Simulation summary

Formula, System, Method, Remark, Result
unsupported (-111) nanosheet comprising 6 cationic layers of m-ZrO2 (P21/c), "2 × 1 lateral supercell, no passivation, La_Zr ×2 and V_O ×1 per 89 Å² cell, dopants in the mid-slab layers", PBEsol on r²SCAN+rVV10 geometries, not checked against measurements, "E_sol (from h-La2O3, releasing m-ZrO2) 0.895 eV per La; absolute change on doping in the vacuum-level difference between the two faces 0.29 eV"
unsupported (111) nanosheet comprising 6 cationic layers of orthorhombic Pca21-HfO2, "polar axis c, with 1 × (OH⁻ added on the positive face and H⁺ added on the negative face), doped with 1 La for Hf and 1 interstitial H per 45 Å² cell, dopants in the outermost cation layer at the polarization's positive face", r²SCAN+rVV10, not checked against measurements; includes a lasting rearrangement of the host, "E_sol vs. La2O3 (hexagonal, consumed), H2O (consumed) and HfO2 (monoclinic, released) -2.284 eV per La"